First-principles data

We ran B2GP-PLYP-D3(BJ)//ωB97X-D3(BJ) on the gas-phase dissociative electron attachment e⁻ + n-C3F7 → C3F6⁻ + F (parent molecule: heptafluoropropyl radical) (remark: not checked against measurements) and found that its 0 K thermochemical threshold energy is 2.21 eV. We ran HISS on a single F-for-O substitution in an amorphous oxide with cation composition In:Ga:Zn = 10:1:1 (relative to half a molecule each of F₂ and O₂, electron chemical potential at the CBM, O site originally bonded to In at 2.07, 2.10 and 2.16 Å) (remark: a learned potential made the glass; not checked against measurements; one site in one model) and found that its E^f (q = +1) is -1.23 eV. We ran binary-encounter-Bethe (BEB) theory on Hartree-Fock orbitals with an ωB97M-V threshold on gaseous Ge(OH)(dmamp) (name: (1-dimethylamino-2-methyl-2-propoxo)(hydroxo)germanium) (remark: not checked against measurements) and found that its ionization rate constant Kiz for Maxwellian electrons at Te = 2 eV is 6e-16 m³/s, its ionization rate constant Kiz for Maxwellian electrons at Te = 3 eV is 4.3e-15 m³/s, its ionization rate constant Kiz for Maxwellian electrons at Te = 5 eV is 2.8e-14 m³/s and its ionization rate constant Kiz for Maxwellian electrons at Te = 10 eV is 1.5e-13 m³/s. When *CH₃C(CH)CH₂ + *O → *CH₃C(CH)CH + *OH on Mo(321) is calculated with rev-vdW-DF2, the TS C···H distance (bond cleavage) is 1.39 Å, the forming H-O bond distance at the TS is 1.27 Å, the abs(ν_imag) at the TS, rigid slab is 1419 cm⁻¹, the q_ads(TS), net Bader charge is -2.03 e and the ΔZPE‡ (forward) is -0.15 eV. We ran r²SCAN-D4//ωB97X-D3(BJ) on the gas-phase ion-pair formation e⁻ + SiCl(NHMe) → Si(NHMe)⁺ + Cl⁻ + e⁻ (remark: not checked against measurements) and found that its 0 K thermochemical threshold energy is 7.72 eV. We ran HSE06 hybrid DFT on Cd_Zn in zincite (zinc oxide) (neutral charge state) and found that its minimum principal value of the onsite force-constant tensor Φii of the cadmium atom is 10.8 eV/Å², its on-site force constant of Cd along the intermediate principal axis is 11.9 eV/Å² and its on-site force constant of Cd along the stiffest direction is 11.9 eV/Å². When the coherent twin boundary on (111) in boron arsenide (BAs) [F4̄3m] (rotation twin, 3% tensile strain normal to the plane, including the work done against that constant stress) is calculated with PBEsol on r²SCAN geometries (remark: not checked against measurements), the fault energy per unit area is -14.8 mJ/m². We ran HSE06 ΔSCF on r²SCAN geometries on a V_Ga-Hᵢ pair in IGZO (InGaZnO₄) [P2/m] (Ga and Zn ordered in rows, charge -2, atom: Zn with 5 O at 1.96 to 2.09 Å, 3.0 Å from the defect) (remark: such values missed their lab check, which had only other elements) and found that its Zn 2p XPS chemical shift relative to the defect-free host is -1.08 eV. We ran r2SCAN meta-GGA on wurtzite AlN with 16.7% Ca and 16.7% Ti on the cation sublattice ((0001) thin film under +2% biaxial strain, one quasirandom Al₃₂Ca₈Ti₈N₄₈ supercell) (remark: not checked against measurements) and found that its low-frequency dielectric constant for E ⊥ c, clamped cell is 10.64 and its low-frequency dielectric constant for E ∥ c, clamped cell is 13.20. We ran HISS on Ru on Ga's site in zinc-blende GaAs [F-43m] (net spin 1 μB at charge 0 and 2 μB at charge -1) (remark: the spin is unsure) and found that its configuration-coordinate difference ΔQ between the q = 0 and q = -1 equilibrium geometries is 2.72 amu^½ Å and its peak atomic displacement for the 0/-1 charge-state pair is 0.13 Å. When a Si dangling bond (backed by two N and one O) with added F near the interface of Si2N2O on Si(001) (3.4 Å from interface 2 on the amorphous Si₂N₂O side) is calculated with HSE06 hybrid DFT (remark: one site in one model; the site was built around H, so may be tight; a lower structure may be missing; not checked against measurements), the energy required to remove the F atom to a free neutral atom at fixed defect charge 0 is 5.84 eV, the energy gained on binding a free fluorine atom when the Fermi level lies at the valence band maximum of silicon is 4.06 eV, the BE relative to gas-phase atomic F (EF = (EC + EV)/2 of Si, positive = favorable binding) is 4.62 eV and the energy required to remove F as a free atom with EF at the bottom of the Si conduction band is 5.18 eV. We ran r²SCAN with half a core hole on an O atom (neighbours Ga at 1.86 Å (which has 4 O), In at 2.12 Å (5 O), In at 2.24 Å (6 O), In at 2.59 Å (6 O)) in indium gallium oxide (amorphous, 1 In per 1 Ga) (sample 2, generated by quenching, no defect introduced, smeared by 1 eV, energy axis anchored to the peak position measured for ZnO) (remark: not checked against measurements; a learned potential made the glass) and found that its O K-edge XAS peak cross-section (1st of 3 peaks) is 1.01 Mb, its O K-edge XANES peak height (absolute cross section, 2nd of 3 peaks) is 1.03 Mb and its photoabsorption cross-section σ at the 3rd of 3 O K-edge peaks is 0.42 Mb. We ran r²SCAN+rVV10 on rescaled rev-vdW-DF2 geometries on the Si-terminated PtSi(011) surface with one Si atom at 5.1 Å depth replaced by Ti (b < a < c setting) (remark: the same calculation in rev-vdW-DF2 missed its lab check on pure metals) and found that its formation energy of substitutional Ti on the Si site (referenced to the elemental solids) is 0.22 eV. We ran ωB97M-V//PBE0-D3(BJ) on the gas-phase reaction AlBr3(SMe2) → AlBr3 + Me2S (remark: this method missed its lab check) and found that its bond-breaking enthalpy at 298 K is 120.3 kJ/mol, its Gibbs free energy of reaction at 298 K and 1 bar is 73 kJ/mol, its Gibbs free energy of reaction at 500 K and 1 bar is 38 kJ/mol and its Gibbs free energy of reaction at 700 K and 1 bar is 5 kJ/mol. We ran r²SCAN+rVV10 on the reaction Si-N + HF → Si-F + H-N of one molecule with one Si-N bond in Si₄O₅N₂ with an amorphous structure (for one 1.84 Å Si–N linkage singled out for a low-lying reaction product, its attacked Si joined to 3 O and 1 N and its outgoing N bridging 3 Si at 110° and 142° to the linkage) (remark: a learned potential made the glass; rough, as the saddle's unstable mode wasn't resolved) and found that its ΔE_ZPE at the TS (vs. free gas + empty glass) is 0.02 eV. We ran ωB97X-D3(BJ) on gaseous HfCp2(OMe)⁻ (singlet, anion of: bis(cyclopentadienyl)(methoxo)hafnium) (remark: more diffuse functions might bind the anion more; the ion is at best metastable) and found that its zero-point energy EZP is 5.633 eV. We ran ωB97M-V//r²SCAN+rVV10 on the reaction O-H* + SiH3(NiPr2) → O-SiH2(NiPr2)* + H2 (SiH3(NiPr2) = (diisopropylamino)silane) on methylated amorphous SiO₂ with 2.8 Si-CH₃/nm² and 1.4 OH/nm² (model of SiOCH) (supercell area of 1.45 nm²) (remark: not checked against measurements; one patch of a glass that a learned potential made; the slab may have a lower form) and found that its reaction energy before product desorption, relative to the separated reactants is -1.72 eV, its ΔEr for non-interacting reactants going to non-interacting products is -1.66 eV and its by-product desorption energy is 0.06 eV. We ran RPBE on the Al vacancy on La-terminated C15 Al2La(100) (ideal cut, lowest-energy termination) (remark: not checked against measurements; its lowest form is La vacancy plus La on Al's site; uses lower magnetic states in which it wasn't relaxed; this ideal face wouldn't be stable in equilibrium) and found that its ΔEf^eff vs. stoichiometric bulk at 300 °C is 0.17 eV. When polar orthorhombic (Pca21) Hf0.5Zr0.5O2 with Ce on 6.25% of the cation sites ((001) film at +2% biaxial strain, one quasi-random Hf15Zr15Ce2O64 cell, single domain, axis 1 the long one and 3 along the polarization as counted from fluorite) is calculated with r²SCAN+rVV10 (remark: not checked against measurements), the stiffness coefficient C11 is 253 GPa, the stiffness coefficient C22 is 366 GPa, the stiffness coefficient C33 is 348 GPa, the stiffness coefficient C23 is 111 GPa, the stiffness coefficient C13 is 73 GPa and the stiffness coefficient C12 is 80 GPa. We ran optB88-vdW//rev-vdW-DF2 on the reaction Rh(EtCp)(cod)(g) + 9/4 (CH3)3CNH2(g) → Rh(s) + 87/8 C2H4(g) + 9/4 HCN(g) (cod: 1,5-cyclooctadiene) (remark: this method missed its lab check, putting depositions too far uphill) and found that its ΔEel for the reaction is 11.31 eV, its reaction free energy at 200 °C with each gas at 1 bar is 2.23 eV, its reaction free energy at 300 °C with each gas at 1 bar is 0.55 eV and its reaction free energy at 400 °C with each gas at 1 bar is -1.11 eV. When Se_S in 2H-tungsten disulfide [P6₃/mmc] (each chemical potential set to the energy per atom of the pure element) is calculated with HSE06 hybrid DFT (remark: not checked against measurements), the ΔHf (EF = E_VBM + Eg/2) is 0.42 eV, the thermodynamically stable charge state at EF = E_VBM + Eg/2 is 0.00 e and the defect formation energy at the valence band maximum (q = 0) is 0.42 eV. When In_Zr in zirconium dioxide (ZrO₂) [P4₂/nmc] (each chemical potential set to the energy per atom of the pure element) is calculated with r²SCAN with HSE06 band edges (remark: not checked against measurements), the ΔHf (EF = E_VBM + Eg/2) is 6.22 eV and the thermodynamically stable charge state at EF = E_VBM + Eg/2 is -1 e. We ran HSE06-D3(BJ)//r²SCAN+rVV10 on the ligand transfer O* + CCl4 → O-CCl3* + Cl*, which hands Cl to a top Sn atom (originally bonded to 5 O) on bare rutile-phase SnO₂(110) slab (cell area 1.29 nm²) (remark: not checked against measurements; sensitive to the slab's thickness; the saddle covers only part of the step; the saddle may be that of another motion) and found that its intrinsic activation energy (relative to the adsorbed reactant) is 0.65 eV, its energy of the transition state relative to the isolated reactants is -0.28 eV and its effective barrier, defined as the largest rise from any state to a later state is 0.65 eV. When gaseous Ru(EtCp)(dmpd)⁻ (rearranged, anion of: (2,4-dimethylpentadienyl)(ethylcyclopentadienyl)ruthenium (DER)) is calculated with ωB97M-V//ωB97X-D3(BJ) (remark: the ion is at best metastable), the 2S+1 (ground state) is 2. When Sb_Ti in rutile titanium dioxide [P4₂/mnm] is calculated with r2SCAN meta-GGA, the Bader charge of the Sb atom in charge state +1 is 3.15 e. We ran PBE0-D3(BJ) on r²SCAN+rVV10 geometries on the reaction Si-N + HBr → Si-Br + H-N of one molecule with one Si-N bond in a-SiCN:H with 39 at.% H (modeled as Si₃₆N₂₂C₂₈H₅₄) (for one typical Si–N bond of length 1.77 Å, Si bound to 3 N and 1 C, departing N bound to 3 Si, Si–N–Si angles of 118° and 122° to this bond) (remark: the glass is a bond-switching model) and found that its calculated Eg(Γ) before the molecule arrives is 5.49 eV and its calculated supercell band gap at Γ in the product state is 5.64 eV. When wurtzite ZnO doped with 16.7% Mg on the cation sites (zero stress, one Zn₄₀Mg₈O₄₈ special quasirandom structure (SQS), single-domain) is calculated with DFT-LDA (remark: not checked against measurements), the stiffness coefficient C11 is 217 GPa, the stiffness coefficient C12 is 133 GPa, the stiffness coefficient C13 is 119 GPa, the stiffness coefficient C33 is 223 GPa and the stiffness coefficient C44 is 40 GPa. We ran HSE06 hybrid DFT on the tetragonal polymorph of ZrO₂ (P42/nmc) with 12.5% of its cation sites taken by Y and 12.5% by Nb (zero stress, one Zr₂₄Y₄Nb₄O₆₄ special quasirandom structure (SQS)) (remark: not checked against measurements) and found that its average high-frequency dielectric constant ε∞ is 4.70. When the gas-phase reaction CrCp2 + NH3 → CrCp(NH2) + CpH is calculated with r²SCAN-D4//PBE0-D3(BJ) (remark: not checked against measurements; a ground state's spin is unsure), the ΔH_rxn at 298 K is 136.2 kJ/mol. When the gas-phase reaction SiH3(NHtBu) → SiH2 + tBuNH2 is calculated with PBE0-D3(BJ) (remark: not checked against measurements), the ΔH_rxn at 298 K is 279.2 kJ/mol and the entropy of reaction at 298 K and 1 bar is 153 J/(mol K). When As_P in zinc-blende indium phosphide [F4̄3m] (electrically neutral, 1x10^20 defects/cc) is calculated with r²SCAN + T-matrix and Boltzmann transport (remark: this method missed its lab check), the κ_lat at 300 K with boundary scattering (L = 20 nm) is 4.65 W/m·K, the κ_lat at 300 K with boundary scattering (L = 100 nm) is 11.8 W/m·K and the κ_lat at 300 K with boundary scattering (L = 1000 nm) is 26.5 W/m·K. We ran CCSD(T)//ωB97X-D3(BJ) on the splitting of a free TaClBr₃ molecule into neutral TaBr₃ and Cl fragments (remark: not checked against measurements; a ground state's spin is unsure) and found that its energy required to break the bond at T = 0 K is 4.43 eV.